Simulation summary

We ran vdW-DF2 on Ag substituting for Ir (site 2 of 2) in MoIr2 [Pnma] (1 in 16) (remark: doubtful: it includes the strain energy of another functional's geometry) and found that its substitution energy is 2.08 eV.